{"compound": "monoclinic Li2In2GeSe6", "space_group": "No. 9", "method": "r²SCAN+rVV10 and r²SCAN", "strongest infrared line [cm-1]": 307, "strongest infrared line's intensity [km/mol]": 392, "total infrared intensity [km/mol]": 2681, "highest polar longitudinal frequency [cm-1]": 331}
{"compound": "tetragonal Ir2ZnB2", "space_group": "No. 139", "method": "r²SCAN + spin-orbit coupling", "remark": "The undoped crystal's own electrons and holes change the coefficient by 10 μV/K or more up to 10²¹ per cm³ at 300 K, up to 10²¹ at 600 K and up to 10²¹ at 900 K, and the second set's often at heavier doping and lower temperature too. Those values hang on the overlap, and on giving electrons and holes the same relaxation time. r2SCAN can close a real gap. HSE06 gives these bands no gap", "undoped conductivity over relaxation time (300 K) [×10¹⁸ per Ω m s]": 120, "undoped conductivity over relaxation time (600 K) [×10¹⁸ per Ω m s]": 130, "undoped conductivity over relaxation time (900 K) [×10¹⁸ per Ω m s]": 150}
{"compound": "pyrochlore yttrium digermanate", "system": "electron transport", "method": "HSE06 + spin-orbit coupling", "Seebeck coefficient at 900 K (doping 1e+18 per cm³) [μV/K]": -496, "Seebeck coefficient at 900 K (doping 1e+19 per cm³) [μV/K]": -301, "Seebeck coefficient at 900 K (doping 1e+20 per cm³) [μV/K]": -127}
{"compound": "Ca3SiO", "space_group": "Imma", "system": "electrons", "method": "HSE06 + spin-orbit coupling", "highest power factor over relaxation time (300 K) [×10¹⁰ W/(m K² s)]": 4.9, "highest power factor over relaxation time (600 K) [×10¹⁰ W/(m K² s)]": 13, "highest power factor over relaxation time (900 K) [×10¹⁰ W/(m K² s)]": 22}
{"compound": "tetragonal LaOBr (lanthanum oxide bromide)", "space_group": "No. 129", "system": "temperature: 600 K", "method": "r²SCAN", "median speed (heat carriers along the best direction) [km/s]": 2.0, "median lifetime (heat carriers along the best direction) [ps]": 3.6}
{"compound": "monoclinic Y2Ag2SeS3", "space_group": "No. 8", "method": "r²SCAN", "vibrational free energy (50 K) [meV/atom]": 28, "vibrational free energy (100 K) [meV/atom]": 22, "vibrational free energy (200 K) [meV/atom]": 0.0, "vibrational free energy (298 K) [meV/atom]": -34, "vibrational free energy (600 K) [meV/atom]": -180, "vibrational free energy (1000 K) [meV/atom]": -433}
{"compound": "Rb2Ni(SO4)2·6H2O", "space_group": "P21/c", "method": "r²SCAN+U", "rms displacement at 298 K (H, a) [Å]": 0.184, "rms displacement at 298 K (H, b) [Å]": 0.186, "rms displacement at 298 K (H, c) [Å]": 0.180, "rms displacement at 298 K (S, a) [Å]": 0.133, "rms displacement at 298 K (S, b) [Å]": 0.127, "rms displacement at 298 K (S, c) [Å]": 0.121}
{"compound": "monoclinic Cu3POSe3", "space_group": "No. 8", "method": "r²SCAN", "static permittivity": 12.0}